First-principles data

formula & symmetry & system & theory & lowest optical phonon at the zone centre (negative if imaginary) [cm⁻¹] \\
\hline
CoNiZn$_{2}$ & #123 & - & HISS & 153.6 \\
InAl$_{3}$N$_{2}$P$_{2}$ & #8 & at the lattice parameters of InAl$_{3}$N$_{2}$As$_{2}$ & r²SCAN & 72.09 \\